Calculations on the reaction Ru(tmm)(CO)3 → Ru(tmm)(CO)2* + CO* (Ru(tmm)(CO)3 = tricarbonyl(trimethylenemethane)ruthenium) at a full inhibitor layer of CF3COOH (bound by CF3COOH → C2O2F3* + ½ H2; 6.1 per nm²) on bare Cu(111) (1.48 nm² cell) with r2SCAN+rVV10 (remark: a surface atom is drawn up, over an unknown barrier; an unconfirmed saddle) yield a QTAIM charge of the reacting Cu atom at the transition state of 0.72 e, a QTAIM charge of the reacting Ru atom at the transition state of 0.75 e and a QTAIM charge of the reacting C atom at the transition state of 1.02 e.